Compound  Theory  Remark  n-type barrier height [eV]  p-type barrier height [eV]
3C-SiC(100) with a TiCu overlayer  r²SCAN with HSE06 band edges  this method failed its lab check  0.00  2.23